DFT results

compound; space group; system; method; remark; result
In3Au2Sb; P-4m2, No. 115; substitutional gallium on the gold site, sublattice concentration 1/8; r²SCAN+SOC; -; average DOS within approximately ±0.4 eV of the Fermi level 0.347 states/eV per atom
Ge3Si5C6; P1, No. 1; substitutional sulfur on the carbon site (site 6 of 6), sublattice concentration 1/12; MACE-MPA-0 (machine-learned potential); -; energy of substitution 0.31 eV
Y3Ge2; P4/mbm, No. 127; (100) facet, film 7.5 angstroms in thickness; PBEsol; -; surface energy σ 1.41 J m⁻²
Cu3Au-type Pt3V; -; (311) facet, film 4.7 angstroms in thickness; HSE06; -; magnetic moment per atom 0.46 μ_B/atom
AlAg3Au4; P4/mmm, No. 123; neutral silver antisite on the gold site (13-fold site), 32-atom host supercell; AM05; -; average DOS within approximately ±0.4 eV of the Fermi level 0.275 states/eV per atom
RhClI2; -; substitutional tellurium on the iodine site in a sheet, sublattice concentration 1/16; r2SCAN; doubtful; E_vac − E_CBM 5.07 eV
Sn4PbS5; I4, No. 79; (100) facet, film 18.3 angstroms in thickness; HSE06; -; calculated min. direct gap 1.598 eV
Ti5Si3 (pentatitanium trisilicide); P63/mcm, No. 193; substitutional vanadium on the silicon site, sublattice concentration 1/12; HSE06; -; average DOS within approximately ±0.4 eV of the Fermi level 0.466 states/eV per atom
Al8C2S3O5; P1, No. 1; -; HSE06; -; average distance from S to its 3 nearest neighbors 2.260 Å
Ga6In2N7Sb; Pm, No. 6; -; PBEsol; -; average DOS within approximately ±0.4 eV of the Fermi level 0.101 states/eV per atom
ZnAuPd3; C2/c, No. 15; (001) facet, film 4.5 angstroms in thickness; PBEsol; -; average DOS within approximately ±0.2 eV of the Fermi level 0.583 states/eV per atom
A15 Mo3Sn; Pm-3n; Sc substituting for Mo, 1 in 24; PET-MAD-S 1.6 (machine-learned potential); -; energy of substitution -0.63 eV
Ni8PtCo4; C2/m, No. 12; (110) facet, film 9.6 angstroms in thickness; HSE06; doubtful: it includes the strain energy of another functional's geometry; surface energy σ 1.75 J m⁻²
GaCuU; P63/mmc, No. 194; (10-10) facet, film 4.0 angstroms in thickness; LDA; -; work function φ 4.86 eV
Zn2RuTi3; P4/mmm, No. 123; (110) facet, film 10.9 angstroms in thickness; HISS; -; work function φ 4.68 eV
Co7Ti4Ge6; Im-3m, No. 229; substitutional zinc on the cobalt site (4-fold site), sublattice concentration 1/14; PBEsol; -; average DOS within approximately ±0.4 eV of the Fermi level 0.746 states/eV per atom